HISS + one-dimensional multiphonon theory with HSE06 coupling gives N on C's site in C [Fd-3m] (net spin 0 μB at charge +1 and 1 μB at charge 0) (remark: the carrier changes its orbital on the way; from an extrapolated curve; other routes probably dominate; near or past the s-wave limit, so it only shows fast capture; such values missed their lab check badly, and real capture can be far faster) an electron trapping cross-section at 300 K, direct multiphonon mechanism, trap charge +1 before capture of 1.6e-13 cm².

r2SCAN + one-dimensional multiphonon theory with HSE06 coupling predicts that a pair made of a N vacancy defect and Ga-site Zn in wurtzite GaN (μ_tot(q = +2) = 0 μB, μ_tot(q = +1) = 1 μB) (remark: one charge is never the lowest (negative U); from an extrapolated curve; other routes probably dominate; such values missed their lab check badly, and real capture can be far faster) has an electron trapping cross-section at 300 K, direct multiphonon mechanism, trap charge +2 before capture of 3e-16 cm².